Calculated properties

monoclinic HfO2, In_Hf / DFT-HSE06 / net spin moment at charge 0 1 Bohr magnetons / net spin moment at charge -1 0 Bohr magnetons